Calculations on a hexagonal Nb$_{4}$AlC$_{3}$(0001)/tetragonal CuGaTe$_{2}$(103) stack with r²SCAN+rVV10 (remark: this method failed a lab check: work of separation) yield a work of separation of 2.56 J/m^2. With a dielectric-dependent hybrid+SOC, we obtain for the AgTaO$_{3}$–K$_{x}$Ag$_{1-x}$NbO$_{3}$ (x = 0.5) heterointerface on K$_{0.5}$Ag$_{0.5}$NbO$_{3}$(001) a barrier height for holes going from AgTaO$_{3}$ to K$_{0.5}$Ag$_{0.5}$NbO$_{3}$ of 0.174 eV, a calculated bandgap of AgTaO$_{3}$ of 3.277 eV and a calculated bandgap of K$_{0.5}$Ag$_{0.5}$NbO$_{3}$ of 2.731 eV. With r²SCAN+rVV10, we obtain for Sn(100) in contact with rock salt-structured NaF(001) (remark: this method failed a lab check: a work of adhesion's change between two substrates) a work of separation of 0.27 J/m^2, a work of adhesion W$_{ad}$ (at most 2γ_metal) of 0.27 J/m^2 and a wetting angle θ of 123 degrees. With r²SCAN with hybrid band edges, we obtain for amorphous Sc0.8Pr0.2O1.5 on GaN (remark: a learned potential made the glass; this method failed a lab check: barrier for electrons; 4f levels left out) a barrier height for electrons going from GaN to Sc$_{0.8}$Pr$_{0.2}$O$_{1.5}$ of 1.66 eV. Calculations on a hexagonal MoN(10$\bar{1}$0)/hexagonal LaSeF(10$\bar{1}$0) stack with r²SCAN+rVV10 yield a d$_{min}$ (film–substrate) of 2.22 Å and an interfacial dipole shift of 0.61 eV. Calculations on Fd-3m HfMo2(110) on Pnma YScO3(100) with r²SCAN+rVV10 with HSE06 band edges (remark: this method failed a lab check: a barrier's change between two metals on one substrate) yield a Φ$_{Bn}$ of 1.97 eV and a Φ$_{Bp}$ of 4.34 eV. With r²SCAN, we obtain for the interface between CoSi$_{2}$ and ZnO(10$\bar{1}$0) a specific interface energy γ$_{i}$ of 0.99 J/m^2. Calculations on MgO/GaN with r²SCAN (remark: a learned potential made the glass) yield a density of the insulating layer of 2.906 g/cm^3 and an electronic contribution to the insulator's dielectric constant of 2.899. With r²SCAN+rVV10, we obtain for Pd(111) in contact with In$_{2}$O$_{3}$(11$\bar{2}$0) (corundum type) an interface distance d$_{int}$ of 1.93 Å. With r²SCAN+rVV10 with HSE06 band edges, we obtain for triclinic In$_{4}$Sn$_{3}$O$_{12}$(001) on top of monoclinic Cu$_{2}$SiS$_{3}$(010) a barrier height for holes going from In$_{4}$Sn$_{3}$O$_{12}$ to Cu$_{2}$SiS$_{3}$ of -2.42 eV and a barrier height for electrons going from Cu$_{2}$SiS$_{3}$ to In$_{4}$Sn$_{3}$O$_{12}$ of -2.14 eV. Calculations on a cubic AuZn(100)/cubic MgO(100) stack with r²SCAN+rVV10 (remark: this method failed a lab check: work of separation) yield a work of separation of 0.80 J/m^2. Calculations on CoOs deposited on Al$_{2}$O$_{3}$ with r²SCAN (remark: a learned potential made the glass) yield a work function of the metal surface exposed by separating the interface of 4.796 eV and a work of separation with slabs frozen at the interface geometry of 1.773 J/m^2. With r²SCAN+rVV10, we obtain for Pd(111) in contact with ζ-Fe2N-structured W$_{2}$C(101) a work of separation of 4.16 J/m^2, a work of adhesion W$_{ad}$ (at most 2γ_metal) of 3.78 J/m^2, a wetting angle θ of 0 degrees and an interface distance d$_{int}$ of 1.91 Å. Calculations on monoclinic Al$_{2}$O$_{3}$(100) on top of tetragonal ZnGeAs$_{2}$(100) with r²SCAN+rVV10 with HSE06 band edges yield a barrier height for holes going from Al$_{2}$O$_{3}$ to ZnGeAs$_{2}$ of -4.01 eV and a barrier height for electrons going from ZnGeAs$_{2}$ to Al$_{2}$O$_{3}$ of 1.60 eV. Calculations on trigonal BaMg$_{2}$As$_{2}$(10$\bar{1}$1) on top of tetragonal ZrO$_{2}$(100) with r²SCAN+rVV10 with HSE06 band edges yield a barrier height for holes going from BaMg$_{2}$As$_{2}$ to ZrO$_{2}$ of 3.52 eV and a barrier height for electrons going from ZrO$_{2}$ to BaMg$_{2}$As$_{2}$ of -0.60 eV. Calculations on crystalline W$_{3}$Ta deposited on HfO$_{2}$, with 2 interfacial O atoms per nm² with r²SCAN (remark: a learned potential made the glass) yield a work function of the metal surface exposed by separating the interface of 4.709 eV and a work of separation with slabs frozen at the interface geometry of 3.973 J/m^2. Calculations on the Zn$_{0.125}$Cd$_{0.875}$Se$_{0.625}$Te$_{0.375}$–MgTe heterointerface on MgTe(001) with HSE06+SOC yield a barrier height for electrons going from Zn$_{0.125}$Cd$_{0.875}$Se$_{0.625}$Te$_{0.375}$ to MgTe of 1.515 eV, a barrier height for holes going from Zn$_{0.125}$Cd$_{0.875}$Se$_{0.625}$Te$_{0.375}$ to MgTe of 0.444 eV, a calculated bandgap of Zn$_{0.125}$Cd$_{0.875}$Se$_{0.625}$Te$_{0.375}$ of 1.044 eV and a calculated bandgap of MgTe of 3.003 eV. Calculations on MoSSe/ZrSe$_{2}$ bilayer with r²SCAN+rVV10 with HSE06 band edges (remark: this method failed a lab check: barrier for holes) yield a barrier height for holes going from ZrSe$_{2}$ to MoSSe of -0.355 eV. With r²SCAN+rVV10 with HSE06 band edges, we obtain for cubic PdAs$_{2}$(111)/tetragonal AgYTe$_{2}$(101) (remark: this method failed a lab check: a barrier's change between two metals on one substrate) a Φ$_{Bn}$ of 0.81 eV and a Φ$_{Bp}$ of 0.63 eV. Calculations on largely disordered Zr3Ni on amorphous Al2O3 with 2 O/nm² between them with r²SCAN (remark: a learned potential made the glass) yield a work function of the metal surface exposed by separating the interface of 3.330 eV and a work of separation with slabs frozen at the interface geometry of 4.060 J/m^2. With r²SCAN, we obtain for crystalline MoAlN$_{2}$ deposited on HfSiO$_{4}$, with 7 interfacial O atoms per nm² (remark: a learned potential made the glass) a work function of the metal surface exposed by separating the interface of 5.594 eV. With r²SCAN, we obtain for C_Ge at the NiGe(001)/Ge(001) interface (incorporated dose: 1.03x10^14 at/cm2) (remark: another sort of site lies lower; the contact is strongly strained; an idealized interface; this method failed its lab check) an energy difference ΔE (Ni site in the bulk-like region of NiGe minus main interfacial site) of 1.09 eV and an energy difference ΔE (Ge site in the bulk-like region of NiGe minus main interfacial site) of 1.15 eV. With HSE06+SOC, we obtain for In0.6875Ga0.3125As0.5625P0.4375/In0.3125Al0.25Ga0.4375As on InP(001) a barrier height for electrons going from In$_{0.6875}$Ga$_{0.3125}$As$_{0.5625}$P$_{0.4375}$ to In$_{0.3125}$Al$_{0.25}$Ga$_{0.4375}$As of 0.212 eV, a barrier height for holes going from In$_{0.6875}$Ga$_{0.3125}$As$_{0.5625}$P$_{0.4375}$ to In$_{0.3125}$Al$_{0.25}$Ga$_{0.4375}$As of -0.082 eV, a calculated bandgap of In$_{0.6875}$Ga$_{0.3125}$As$_{0.5625}$P$_{0.4375}$ of 0.884 eV and a calculated bandgap of In$_{0.3125}$Al$_{0.25}$Ga$_{0.4375}$As of 1.014 eV. Calculations on P-3m1 Ba5Ta4O15(0001) on I4/m Ba2CaWO6(101) with r²SCAN+rVV10 with HSE06 band edges yield a barrier height for holes going from Ba$_{5}$Ta$_{4}$O$_{15}$ to Ba$_{2}$CaWO$_{6}$ of -1.07 eV and a barrier height for electrons going from Ba$_{2}$CaWO$_{6}$ to Ba$_{5}$Ta$_{4}$O$_{15}$ of -0.96 eV.